Computed values

monoclinic copper(II) tetracyanoborate (space group C2/m) by r2SCAN+rVV10 (remark: the magnetic order is undecided) → largest atomic moment 0.75 μB, magnetisation 0.04 T, lead of parallel spins over the best other order 0.0 meV per magnetic atom
Mn3NiSb3 (space group Pnma) by r2SCAN → largest atomic moment 3.85 μB, magnetisation 0.97 T, size of the spin polarisation at Fermi level 13 %, lead of parallel spins over the best other order 36 meV per magnetic atom
tetragonal GdNaO2 (space group I41/amd) by r2SCAN → largest atomic moment 6.86 μB, magnetisation 0.00 T, lead of parallel spins over the best other order -6 meV per magnetic atom
monoclinic Mo2Te3 (space group C2/m) by r2SCAN+rVV10 (remark: the magnetic order is undecided) → largest atomic moment 0.10 μB, magnetisation 0.01 T, size of the spin polarisation at Fermi level 14 %, lead of parallel spins over the best other order 1 meV per magnetic atom
orthorhombic iron(III) niobate (space group Pmma) by r2SCAN+U → largest atomic moment 3.86 μB, magnetisation 0.00 T, lead of parallel spins over the best other order -145 meV per magnetic atom
Cs2Ni5Al2V2O14 (space group P-1) by r2SCAN+U+rVV10 → largest atomic moment 1.68 μB, magnetisation 0.00 T, lead of parallel spins over the best other order -31.6 meV per magnetic atom
orthorhombic GaFePbCaO5 (space group P212121) by r2SCAN+U → largest atomic moment 3.91 μB, magnetisation 0.00 T, lead of parallel spins over the best other order -191 meV per magnetic atom
Co3Ir (space group P-1) by r2SCAN → largest atomic moment 2.01 μB, magnetisation 1.46 T, size of the spin polarisation at Fermi level 45 %, lead of parallel spins over the best other order 26 meV per magnetic atom
monoclinic Co4GeP3 (space group Pm) by r2SCAN (remark: the magnetic order is undecided) → largest atomic moment 0.16 μB, magnetisation 0.06 T, size of the spin polarisation at Fermi level 45 %, lead of parallel spins over the best other order 1 meV per magnetic atom
monoclinic TcAg18OI4F16 (space group P2/m) by r2SCAN (remark: the magnetic order is undecided) → largest atomic moment 1.72 μB, magnetisation 0.05 T
LuCu2O4 (space group I41/a) by r2SCAN+U+rVV10 → largest atomic moment 0.64 μB
trigonal CrAg2O2 (space group P-3m1) by r2SCAN → largest atomic moment 2.30 μB, magnetisation 0.49 T, size of the spin polarisation at Fermi level 84 %, lead of parallel spins over the best other order 5 meV per magnetic atom